compound, symmetry, case, method, result
MgCoPdO3, "C2/m, monoclinic", -, r²SCAN+U, maximum local magnetic moment 2.56 μB; saturation magnetic polarisation J_s 0.00 T; absolute value of the spin polarization at E_F 0.00 %; energy by which FM order is favored over the best competing order -62 meV per magnetic atom
CoMnFeCrN4, "I-4, tetragonal", -, DFT-r2SCAN, net magnetization 0.24 μB/atom
Cu4WSe5, P-1, -, r²SCAN+rVV10, formation energy from the elements -0.28 eV per atom
RhTi4N3, R-3m, -, DFT-r2SCAN, compression modulus 253 GPa
Mg5Ni2O8, "I4/mmm, tetragonal", -, r²SCAN+U, net magnetization 0.23 μB/atom
Mo3CoP4, "Pnnm, orthorhombic", -, r²SCAN+rVV10, average volume per atom 14.1 Å³ per atom
AuGa3O6, "P21/c, monoclinic", -, DFT-HSE06, computed energy gap 3.41 eV
MoCrAl2Ge2, "P3112, trigonal", -, DFT-r2SCAN, maximum local magnetic moment 2.44 μB; saturation magnetic polarisation J_s 0.27 T; absolute value of the spin polarization at E_F 100 %; energy by which FM order is favored over the best competing order 51.3 meV per magnetic atom
Sr6ZrSe8, Fm-3m, -, DFT-r2SCAN, net magnetization 0.00 μB/atom
Co2CuGe3, "P21, monoclinic", -, DFT-r2SCAN, computed energy gap 0.00 eV
TiNb3S6, Cmc21, -, DFT-PBEsol, average volume per atom 17.4 Å³ per atom
Ni2V2O7, C2/c, transition: Néel, "HSE06 fit to orders, Monte Carlo", "T_N (HSE06, fit to magnetic configurations) 18 K"
Cu3PdO4, Fmmm, -, r²SCAN+U, compression modulus 169 GPa
KZnC13NF4, "P1, triclinic", without spin polarization, r²SCAN+rVV10, crystal density 2.21 g cm⁻³; atomization energy per atom 6.27 eV per atom
NiZr2O5, P21/c, -, r²SCAN+U, average volume per atom 11.9 Å³ per atom
Cu3Ga2P4, "R-3m, rhombohedral", -, r²SCAN+rVV10, formation energy from the elements -0.22 eV per atom